DFT results

compound  theory  remark  distance to the nearest Se atom (at its lowest site) [Å]  height above the clean surface's outermost atom (at its lowest site) [Å]  Bader charge (at its lowest site) [e]  magnitude of its Hirshfeld spin moment (at its lowest site) [μB]
single Os adatom on 1L-MoSe2  r2SCAN+rVV10  the adatom is metastable, as it's lower once it enters or rearranges the surface  2.33  1.11  0.13  1.18